harmonic transition-state theory on optB88-vdW//rev-vdW-DF2 run on the reaction HI* → H* + I* on Ni/Si-terminated NiSi(111) (remark: the same calculation in rev-vdW-DF2 missed its lab check on barriers; the saddle is mainly another motion than the bond's breaking) finished: log10 kf(200 °C) in s⁻¹ = 12.1, log10 kf(300 °C) in s⁻¹ = 12.2, log10 kf(400 °C) in s⁻¹ = 12.3, 300 °C reverse rate constant per site at unit coverages, log10(k/s⁻¹) = -3.4, log10 of the reactive sticking probability at 300 °C = 0.0
ωB97X-D3(BJ) run on gaseous SeCl(SH)⁺, doublet, cation of: chloro(sulfanyl)selenium finished: ZPVE = 0.309 eV
RPBE on rescaled rev-vdW-DF2 geometries run on one nickel atom incorporated on the rhodium sublattice of RhAl at 4.3 Å below the Al/Rh-terminated (110) face (remark: the same calculation in rev-vdW-DF2 missed its lab check on pure metals) finished: Ni-for-Rh replacement energy (reference states: ferromagnetic solid for Ni, elemental solid for Rh) = 1.08 eV
scalar-relativistic Hartree-Fock run on isolated neutral Ar–Lu diatomic system, lowest electronic state found, relative to the separated-atom limit (remark: not checked against measurements) finished: interaction potential at an internuclear distance of 1.3 Å = 48.14 eV, interaction potential at an internuclear distance of 1.4 Å = 34.25 eV, interaction potential at an internuclear distance of 1.5 Å = 24.34 eV, interaction potential at an internuclear distance of 1.6 Å = 17.29 eV, interaction potential at an internuclear distance of 1.8 Å = 8.676 eV, interaction potential at an internuclear distance of 2 Å = 4.447 eV
r2SCAN ΔSCF run on a-InGaZnO (In:Ga:Zn = 2:1:1), O atom (neighbours Zn at 1.82 Å (which has 3 O), In at 2.11 Å (6 O), In at 2.21 Å (5 O), In at 2.36 Å (5 O); 2.58 Å from the defect) at an O vacancy holding two H (charge 0; as two H on metals; the missing O was bonded to 3 In and 1 Zn; nearest metals In at 2.0 Å, In at 2.2 Å, In at 2.3 Å, Zn at 3.1 Å and Ga at 3.6 Å) (remark: not checked against measurements; a learned potential made the glass) finished: XPS chemical shift ΔEb of the O 1s level relative to its mean in the defect-free film = 0.33 eV
LAK on r2SCAN geometries run on low-density amorphous InGaZnO4 (5.53 g/cm³), O atom (bonded to 1 Ga and 2 Zn; 1.74 Å from the defect) at interstitial H (charge +1; as a hydroxyl; nearest metals Zn at 2.5 Å, In at 2.6 Å, Zn at 2.6 Å, Ga at 2.7 Å and Zn at 2.9 Å) (remark: such values missed their lab check; a learned potential made the glass; the structure isn't a minimum in HSE06; includes a lasting rearrangement of the glass) finished: ¹⁷O QCC (C_Q) = 3.33 MHz
HISS run on elemental silicon, substitutional palladium (PdSi), total spin moment of 1 μB in the +1 charge state and 0 μB in the 0 charge state (remark: the spin is unsure; a lower electronic state was found; such values missed their lab check) finished: photon energy of vertical emission on electron capture at charge +1, if radiative = 0.73 eV, E_abs for electron photoemission to the conduction band from q = 0 (vertical) = 1.15 eV, photon energy of vertical emission on hole capture at charge 0, if radiative = 0.27 eV, vertical photoionization energy for hole emission from charge state +1 = 0.69 eV
rev-vdW-DF2 run on pristine (0001) face of the α polymorph of Al2O3, ordered monolayer of the amine C4H11N (R-NH2 → RNH2*, R = butyl), grafting density 5.11 molecules/nm², 1 per simulation cell (remark: this kind of calculation missed its lab check) finished: SAM thickness (uncoated surface's top atom to molecules' top atom, H atoms excluded) = 6.3 angstrom
RPBE//rev-vdW-DF2 run on the reaction PO* → O* + P* on Ni-terminated δ-Ni2Si(100) (axes b < a < c) (remark: not checked against measurements; the surface itself rearranges) finished: reaction energy at infinite separation of the adsorbed species = -0.79 eV
rev-vdW-DF2 run on Cu_5 adsorbed on pristine β-Si3N4(0001), unreacted with the surface (remark: the same calculation in r2SCAN+rVV10 missed its lab check; the program warned about an electronic state; the surface is metastable, as it has a lower form) finished: energy of the heaped or upright form less the flat-lying form = 0.28 eV
DFT (r2SCAN) run on β-Ga2O3 (C2/m) with 4.17% Ta occupancy of the Ga sublattice (N_Ta = 1.6×10²¹ cm⁻³), r2SCAN cell dimensions of the dopant-free crystal, periodic neutral dopants on 6-coordinate sites with O ligands, spin-orbit effects excluded (remark: not checked against measurements) finished: mean energy of the lowest majority-spin Ta d level in the conduction band (above the valence band edge) = 3.47 eV, bottom of the lowest majority-spin Ta d level in the conduction band (above the valence band edge) = 3.23 eV, top of the lowest majority-spin Ta d level in the conduction band (above the valence band edge) = 3.55 eV, degree of filling of the lowest majority-spin tantalum d impurity level in the conduction band = 100 %, share on Ta of the lowest majority-spin Ta d level in the conduction band = 74 %
rev-vdW-DF2 run on reaction RuH2(PF3)4* + H* → RuH(PF3)4* + H2* on Al-terminated RuAl(100) (remark: this method puts whole depositions too far uphill) finished: reaction energy at infinite separation of the adsorbed species = -0.73 eV
ωB97M-V//ωB97X-D3(BJ) run on gaseous AlF2(OMe2), name: (dimethyl ether)difluoroaluminium (remark: not checked against measurements) finished: first adiabatic ionization energy = 5.89 eV
CCSD(T)//ωB97X-D3(BJ) run on gaseous cyclohexanone finished: vertical ionisation energy (VIE) = 9.33 eV, first adiabatic ionization energy = 9.14 eV
DFT (r2SCAN) run on AlB2-type tantalum diboride (remark: not checked against measurements) finished: specific Sharvin conductance, (0001) plane = 1.32 ×10¹⁵ S/m², specific Sharvin conductance, (10-10) plane = 1.29 ×10¹⁵ S/m², specific Sharvin conductance, (11-20) plane = 1.30 ×10¹⁵ S/m², specific Sharvin conductance, (10-11) plane = 1.30 ×10¹⁵ S/m², average Sharvin conductance per unit area over all plane orientations = 1.30 ×10¹⁵ S/m²
r2SCAN+rVV10 run on a-TiO2, one Ar atom, at the migration bottleneck of one glass model, inside a ring with 5 Ti and 5 O members, centred 1.46 Å from the nearest atom before gas insertion, tightest contact 2.40 Å from guest Ar to host O (remark: not checked against measurements; a learned potential made the glass; bonds of the glass change; a lower path may be missing) finished: ETS − E_gas for permeation (TS: highest point of the easiest path through the glass, gas: free-gas reference state) = 4.32 eV, energy barrier for diffusion along the easiest path through the glass (highest point minus lowest-energy site) = 3.28 eV, ΔZPE (permeation barrier) = 0.04 eV
r2SCAN-D4//ωB97M-V run on gas-phase reaction Se(NEt2)2 + NH3 → Se(NH2)(NEt2) + HNEt2 (remark: not checked against measurements; the barrier from the reactants' complex may be much higher) finished: one-step barrier height in enthalpy at 298 K with respect to the free reactants = 115.5 kJ mol⁻¹
scalar-relativistic r2SCAN run on an isolated pair of neutral Ar and Sb atoms, lowest electronic state found, spin-unrestricted finished: number of unpaired electrons (nα − nβ) at r = 3.25 Å = 3, number of unpaired electrons (nα − nβ) at r = 3.5 Å = 3, number of unpaired electrons (nα − nβ) at r = 3.75 Å = 3
r2SCAN+rVV10 with HSE06 band edges run on monoclinic arsenic(III) selenide, titanium in an interstitial position (Ti_{i}) (remark: a lower state may be missing; less sure for a partly filled d or f shell) finished: (2+/3+) charge transition level above the VBM = 0.48 eV, (2+/3+) charge transition level below the CBM = 1.51 eV, (0/2+) charge transition level above the VBM = 0.81 eV, (0/2+) charge transition level below the CBM = 1.19 eV, (2-/0) charge transition level above the VBM = 1.50 eV, (2-/0) charge transition level below the CBM = 0.50 eV
ωB97M-V//ωB97X-D3(BJ) run on gas-phase formation of BHCl2 and BH2Cl from BCl3 and BH3 via ligand exchange finished: Eckart tunneling correction factor for the highest transition state at 100 °C = 1, Eckart tunneling correction factor for the highest transition state at 200 °C = 1, Eckart tunneling correction factor for the highest transition state at 300 °C = 1, Eckart tunneling correction factor for the highest transition state at 400 °C = 1
r2SCAN+rVV10 run on clean (100) surface of TiN, reaction HfCp2Cl2 → C10H9Cl2Hf* + H* (by C-H scission, with the H going to the surface's N; HfCp2Cl2 = dichlorobis(cyclopentadienyl)hafnium), 1.16 nm² supercell finished: dTS(H–N) of the bond formed in the reaction = 1.33 angstrom, dTS(C–H) of the bond cleaved in the reaction = 1.37 angstrom, lower bound on the imaginary frequency along the reaction coordinate at the transition state = 1240 cm^-1
LDA on rescaled PBEsol geometries run on CoSi2, (375) surface, fluorite structure, unreconstructed, terrace ending in a whole Si-Co-Si layer, vicinal to (111), lowest-energy edge termination in PBEsol at midway chemical potentials, whose least coordinated atom is Si with 5 neighbours, with 1 more Si atom per period than the crystal and its terraces would have (remark: not checked against measurements) finished: work function φ = 5.11 eV
HSE06 on r2SCAN+rVV10 geometries run on polar orthorhombic (Pca21) HfO2, clamped to the polar phase's (111) plane at -1% biaxial strain, in its own lowest orientation (remark: not checked against measurements) finished: relative energy (polar Pca2_1 film = 0) = 0.0 meV per formula unit
r2SCAN+rVV10 run on Al–Y co-doped polar o-phase ZrO2 (Pca2_1) with Al on 3.12% and Y on 3.12% of cation sites, compensated by vacancies on 1.56% of O sites, fully relaxed Zr30AlYO63 supercell, one special quasi-random structure (remark: not checked against measurements) finished: lattice constant a = 5.275 angstrom, unit-cell parameter b = 5.070 angstrom, lattice parameter c = 5.100 angstrom
detailed balance with unit sticking on r2SCAN+rVV10//rev-vdW-DF2 run on Cl adsorbed atomically on PtSi(011) with Si termination (axes b < a < c) (remark: the same calculation in rev-vdW-DF2 missed its lab check on binding energies) finished: log10 of the desorption rate constant in s⁻¹ at 200 °C = -28.0, log10 of the desorption rate constant in s⁻¹ at 300 °C = -20.6, log10 of the desorption rate constant in s⁻¹ at 400 °C = -15.5
r2SCAN + Landauer transport run on (-1 -2 1)//(-3 -2 5) asymmetric boundary (94°) in FeB-structured TiSi (remark: this method missed its lab check on pure metals' clean boundaries) finished: specific resistance (resistance × area) = 6.22 fΩ m², average reflection probability R for electrons incident from the (-1 -2 1) grain = 60.1 %, average reflection probability R for electrons incident from the (-3 -2 5) grain = 59.7 %, Landauer conductance per unit area = 0.09636 ×10¹⁵ S/m²
DFT (r2SCAN) run on F on O's site in amorphous In-Ga oxide (In:Ga = 3:1), charge +1, as a fluoride ion, with F bonded to Ga at 1.95 Å, Ga at 2.06 Å, In at 2.35 Å (remark: a learned potential made the glass) finished: highest harmonic vibrational frequency of the defect atoms (host fixed) = 408 cm^-1, atoms-in-molecules (AIM) charge on that fluorine atom = -0.80 e
rev-vdW-DF2 on r2SCAN+rVV10 geometries run on Au adatom on a free-standing 1T-PtSe2 monolayer with a nearest-neighbour Se divacancy across the layer, one vacancy in the top and one in the bottom face (remark: the same calculation in r2SCAN+rVV10 missed its lab check) finished: adsorption energy at the most stable site, relative to the isolated atom (positive = bound) = 3.50 eV, ETS − E_free atom for penetration through the sheet = -1.68 eV, relative energy of the deepest site (zero: adatom on pristine sheet) = -2.11 eV, energy relative to an adatom on the pristine sheet at the transition state for passing through = -0.29 eV
rev-vdW-DF2 run on free-standing hexagonal BN monolayer with one N atom replaced by Ge (remark: the conduction band edge is a weakly bound state; such values missed their lab check) finished: (0/+) charge transition level below the CBM = 4.16 eV, (-/0) charge transition level below the CBM = 1.88 eV
ωB97M-V/SMD//B3LYP-D4 with no outer waters run on the aqueous conversion of [Ta(C2H3O2)(OH)4(H2O)] (octahedral, singlet, ligand bound by 1 carboxyl O) to [TaO(C2H3O2)(OH)2(H2O)] (octahedral, singlet, ligand bound by 2 carboxyl O), balanced by liquid water; ligand, in any protonation state: acetate (remark: not checked against measurements) finished: standard Gibbs free energy change at 25 °C = 14.1 kJ mol⁻¹
PBE0-D3(BJ)//ωB97X-D3(BJ) run on the gas-phase dissociative ionization e⁻ + Ta(NtBu)F → Ta(NtBu)⁺ + F + 2 e⁻ (remark: not checked against measurements; a ground state's spin is unsure) finished: Eth (thermochemical, 0 K) = 12.86 eV
DFT (r2SCAN) run on non-crystalline In-Ga oxide of metal composition In:Ga = 1:1, O atom (bonded to 3 Ga at 1.85 to 1.91 Å), no defects, quench #2 (remark: such values missed their lab check; a learned potential made the glass) finished: ¹⁷O QCC (C_Q) = 5.94 MHz, EFG tensor asymmetry = 0.21